First-principles data

With LDA+SOC, we obtain for NbTiSe3Te [P3m1] (+1.5% biaxial strain in the (0001) plane) an average DOS within approximately ±0.2 eV of the Fermi level of 0.922 states/eV per atom.

With r²SCAN, we obtain for BaSrNb2O6 [P4/mmm] (remark: doubtful) an average DOS within approximately ±0.2 eV of the Fermi level of 0.255 states/eV per atom.

Calculations on Ge<sub>3</sub>N<sub>2</sub> [R3m] with LDA yield an average DOS within approximately ±0.2 eV of the Fermi level of 0.251 states/eV per atom.

Calculations on AlZrGeN [P-6m2] (at 1.5 GPa) with PBE yield an average DOS within approximately ±0.2 eV of the Fermi level of 0.303 states/eV per atom.

Calculations on Sr<sub>2</sub>ZnBi<sub>2</sub> [Ibam] ([001] axis strained by +2.4%, remaining dimensions unchanged) with r²SCAN (remark: doubtful) yield an average DOS within approximately ±0.2 eV of the Fermi level of 0.036 states/eV per atom.

With PBE+D3(BJ), we obtain for AuSe [Fm-3m] an average DOS within approximately ±0.2 eV of the Fermi level of 0.469 states/eV per atom and an energy relative to the C2/m (form 1) phase of 84.53 meV/atom.

With r²SCAN, we obtain for Bi<sub>2</sub>RuFeO<sub>6</sub> [R3] (+0.8% [0001] uniaxial strain) an average DOS within approximately ±0.2 eV of the Fermi level of 0.359 states/eV per atom, a degree of spin polarisation around E<sub>F</sub> of -99.98 %, a largest atomic spin magnetic moment of 3.934 Bohr magnetons, an energy difference ΔE with respect to the unstrained lattice of 0.122 meV/atom and a uniaxial tensile stress (negative in compression) of 0.665 GPa.

With PBEsol, we obtain for Fe2Co2BC [Pm] an average DOS within approximately ±0.2 eV of the Fermi level of 0.854 states/eV per atom, a degree of spin polarisation around E<sub>F</sub> of -55.38 % and a largest atomic spin magnetic moment of 1.712 Bohr magnetons.

With PBEsol, we obtain for TiTaVSi<sub>6</sub> [P2] (+3% [010] uniaxial strain) an average DOS within approximately ±0.2 eV of the Fermi level of 0.323 states/eV per atom, an energy difference ΔE with respect to the unstrained lattice of 15.60 meV/atom and a uniaxial tensile stress (negative in compression) of 12.17 GPa.

Calculations on Fe<sub>3</sub>CoMn<sub>3</sub> [Cm] (biaxial ε<sub>∥</sub> = -0.5%, (100) plane) with LDA (remark: doubtful) yield an average DOS within approximately ±0.2 eV of the Fermi level of 1.502 states/eV per atom.

Calculations on Bi<sub>2</sub>RuCoO<sub>6</sub> [P4/mmm] with r²SCAN yield an average DOS within approximately ±0.2 eV of the Fermi level of 0.475 states/eV per atom, a degree of spin polarisation around E<sub>F</sub> of -71.24 % and a largest atomic spin magnetic moment of 2.385 Bohr magnetons.

With PBEsol, we obtain for PbNi<sub>2</sub>O<sub>3</sub> [Cmmm] (in the PbPd<sub>2</sub>O<sub>3</sub> lattice) an average DOS within approximately ±0.2 eV of the Fermi level of 0.758 states/eV per atom, a degree of spin polarisation around E<sub>F</sub> of -52.53 % and a largest atomic spin magnetic moment of 0.765 Bohr magnetons.

Calculations on FeNiB<sub>2</sub> [Pmn2<sub>1</sub>] ((001)-plane biaxial strain: +2.4%, cell clamped out of plane) with PBE (remark: doubtful) yield an average DOS within approximately ±0.2 eV of the Fermi level of 0.408 states/eV per atom.

Calculations on AuCuSn<sub>2</sub> [P-3m1] (-1.2% [0001] uniaxial strain) with PBEsol yield an average DOS within approximately ±0.2 eV of the Fermi level of 0.317 states/eV per atom, a ⟨v<sub>F</sub>⟩ of 11.40 10⁵ m/s, an energy difference ΔE with respect to the unstrained lattice of 1.448 meV/atom and a uniaxial tensile stress (negative in compression) of -1.859 GPa.

With rSCAN, we obtain for Au<sub>3</sub>CuSn<sub>4</sub> [P2/m] (+3% [001] uniaxial strain) an average DOS within approximately ±0.2 eV of the Fermi level of 0.330 states/eV per atom.

Calculations on Ag<sub>2</sub>CuSn [Pmm2] (biaxial ε<sub>∥</sub> = +1.6%, (001) plane) with PBEsol yield an average DOS within approximately ±0.2 eV of the Fermi level of 0.259 states/eV per atom and an average in-plane stress (σ<sub>xx</sub> + σ<sub>yy</sub>)/2 (tensile > 0) of 1.822 GPa.

With PBE, we obtain for TaIr2NiSi4 [Pm] an average DOS within approximately ±0.2 eV of the Fermi level of 0.426 states/eV per atom.

With rSCAN, we obtain for PtGeSi [I-4m2] an average DOS within approximately ±0.2 eV of the Fermi level of 0.453 states/eV per atom and a ⟨v<sub>F</sub>⟩ of 7.207 10⁵ m/s.

With rSCAN, we obtain for NiAl5 [C2/m] (+4.5% biaxial strain in the (001) plane) an average DOS within approximately ±0.2 eV of the Fermi level of 0.403 states/eV per atom.

With PBE, we obtain for K<sub>2</sub>HgSnBr<sub>6</sub> [P4/mmm] an average DOS within approximately ±0.2 eV of the Fermi level of 0.102 states/eV per atom.

Calculations on ScAgGe [P-62m] with LDA yield an average DOS within approximately ±0.2 eV of the Fermi level of 0.190 states/eV per atom.

Calculations on NiAs-type scandium monotelluride [P6<sub>3</sub>/mmc] (biaxial ε<sub>∥</sub> = +2%, (0001) plane) with PBEsol yield an average DOS within approximately ±0.2 eV of the Fermi level of 0.754 states/eV per atom, an energy difference ΔE with respect to the unstrained lattice of 3.623 meV/atom and an average in-plane stress (σ<sub>xx</sub> + σ<sub>yy</sub>)/2 (tensile > 0) of 1.117 GPa.

Calculations on PtCu [P4mm] with PBEsol yield an average DOS within approximately ±0.2 eV of the Fermi level of 0.750 states/eV per atom.

Calculations on K<sub>4</sub>PBr [R-3m] (in the K<sub>4</sub>PCl lattice) with rev-vdW-DF2 (remark: doubtful) yield an average DOS within approximately ±0.2 eV of the Fermi level of 0.123 states/eV per atom.

With PBE, we obtain for L10 TiGa an average DOS within approximately ±0.2 eV of the Fermi level of 0.726 states/eV per atom and a ⟨v<sub>F</sub>⟩ of 4.164 10⁵ m/s.

Calculations on simple cubic bismuth (at 2 GPa) with LDA+SOC yield an average DOS within approximately ±0.2 eV of the Fermi level of 0.578 states/eV per atom and a ⟨v<sub>F</sub>⟩ of 12.62 10⁵ m/s.

With WC, we obtain for Cu<sub>2</sub>PdH<sub>2</sub> [I4/mmm] (in the Li<sub>2</sub>PdH<sub>2</sub> lattice) an average DOS within approximately ±0.2 eV of the Fermi level of 0.237 states/eV per atom.

Calculations on Ta<sub>4</sub>CN<sub>2</sub> [I4/mmm] with r²SCAN yield an average DOS within approximately ±0.2 eV of the Fermi level of 0.395 states/eV per atom.

With r²SCAN, we obtain for Zr<sub>2</sub>TiVSi<sub>4</sub> [Pmm2] an average DOS within approximately ±0.2 eV of the Fermi level of 0.473 states/eV per atom.

With PBEsol, we obtain for NiCu<sub>7</sub> [C2/m] (biaxial ε<sub>∥</sub> = +2.4%, (001) plane) an average DOS within approximately ±0.2 eV of the Fermi level of 0.373 states/eV per atom, an energy difference ΔE with respect to the unstrained lattice of 11.45 meV/atom and an average in-plane stress (σ<sub>xx</sub> + σ<sub>yy</sub>)/2 (tensile > 0) of 6.621 GPa.

Calculations on InPbTe [R-3m] with vdW-DF-cx yield an average DOS within approximately ±0.2 eV of the Fermi level of 0.223 states/eV per atom.

Calculations on CdAl<sub>2</sub>CSi [P3m1] (at 3 GPa) with LDA yield an average DOS within approximately ±0.2 eV of the Fermi level of 0.352 states/eV per atom.